Within DD-RSH-CAM with spin-orbit coupling, Cd2SnSiAs4 (I-4) is found to have a calculated band gap of 0.91 eV.
Within HSE06, LaNb3W3MoS14 (P-6) is found to have a calculated band gap of 1.61 eV.
K2BeH4 (Pnma) was studied in HSE06, where its calculated band gap equals 5.92 eV.
Sr4GeN4 (C2/c) was studied in r²SCANh, where its calculated band gap equals 2.00 eV.
Ni(C4H6N8)(N3)2 (P-1) was studied in HSE06, where its calculated band gap equals 4.06 eV.
Within GW (G₀W₀@r²SCAN), Ca5Zn7Mo6O30 (P-1) (start: r²SCAN) is found to have a calculated band gap of 5.31 eV.
As6S5 (P1) was studied in HSE06, where its calculated band gap equals 2.17 eV.
schuetteite (Hg3O2(SO4)) (P31) was studied in HSE06, where its calculated band gap equals 2.06 eV.
Within HSEsol, β-B2O3 is found to have a calculated band gap of 10.63 eV. Measurements on B2O3 (amorphous) find an optical gap of 7.2 eV (UV absorption edge).
BaSnSb2 (I4/mcm) was studied in HSE06, where its calculated band gap equals 0.00 eV.
Within HSE06, InAl3N4 (P-43m) is found to have a calculated band gap of 3.75 eV.
Within r²SCAN+rVV10, LiBaMgGaSiN4 (I-4) is found to have a calculated band gap of 2.71 eV.
BeAlAsTe (R3m) was studied in HSE06+D3, where its calculated band gap equals 2.23 eV.
Within HSE06, CeHf2ON3 (Pnma) is found to have a calculated band gap of 1.28 eV.
Within HSEsol, Ba14Ag14Sb13N (P3) is found to have a calculated band gap of 0.62 eV.
Within HSE06, CuAlSi2As4 (I-4) is found to have a calculated band gap of 1.43 eV.